Within transition-state theory on rev-vdW-DF2//r2SCAN+rVV10 (no better than guessing on published processes), the initial uptake of (1,3-cyclohexadiene)(p-cymene)ruthenium with no inhibitor on wurtzite CoO(0001) with 5.7 bridging OH per nm² (a model of cobalt's native oxide) versus amorphous SiO$_{2}$ with 4.1 OH per nm² (10 Pa precursor partial pressure) (remark: this method missed its lab check on sticking probabilities; first steps on ideal surfaces, not a film's selectivity; one patch of a glass that a learned potential made; the limits are for a further step that takes 1 s or no time; the slab has a lower form; this approach missed its lab check on selectivity; this method nearly closes the oxide's gap; uptake on SiO2 may be too low; uptake on oxidised Co is rough) is found to have a lower limit of the base-10 logarithm of the rate of uptake on oxidised Co relative to that on SiO$_{2}$ at 150 °C of -6.9, a lower limit of the base-10 logarithm of the rate of uptake on oxidised Co relative to that on SiO$_{2}$ at 250 °C of -5.5, a lower limit of the base-10 logarithm of the rate of uptake on oxidised Co relative to that on SiO$_{2}$ at 350 °C of -4.6, an upper bound of the log10 uptake-rate ratio of oxidised Co to SiO$_{2}$ at 150 °C of 2.2, an upper bound of the log10 uptake-rate ratio of oxidised Co to SiO$_{2}$ at 250 °C of 4.4 and an upper bound of the log10 uptake-rate ratio of oxidised Co to SiO$_{2}$ at 350 °C of 5.1.